Simulation summary

According to a mean-field microkinetic model on optB88-vdW//rev-vdW-DF2 (worse than guessing on published processes), Ir thermal ALD process IrF6/1,3-cyclohexadiene on Ir(111) (doses: 10 Pa for 2 s then 100 Pa for 10 s, with 5 s purges, chd: 1,3-cyclohexadiene) (remark: this model missed its lab check; no growth of Ir; that may be false, as this functional puts deposition too far uphill) has a net areal density of Ir atoms added per cycle at 100 °C of 0.00 atoms/nm².